Simulation summary

| Formula | Symmetry | System | Functional | Adsorption energy of H2O by HSE06 [eV] |
|---|---|---|---|---|
| MgBeTe2 | #122 | (102) face, slab: large | the study of adsorption in HSE06 (starting from r²SCAN+rVV10's structures) | -1.06 |